Calculated properties

Calculations on PbAuF5 in C2/c, no. 15 with HSE06 with spin-orbit coupling yield a theoretical band-gap energy of 2.83 eV. Calculations on CoOCl in Pmmn, no. 59 with r²SCAN+U+rVV10 yield a volume of 15.6 Å3/atom.